Calculated properties

antipolar orthorhombic (Pbca) HfO2 with Ce on 12.5% of the cation sites, clamped to the polar phase's (001) plane at -2% biaxial strain, in its own lowest orientation, one quasi-random Hf28Ce4O64 cell by r2SCAN+rVV10 → ECN of Ce 6.8, average bond length of Ce 2.264 Å, ECN of Hf 6.8, average bond length of Hf 2.138 Å, ECN of O 3.4, average bond length of O 2.147 Å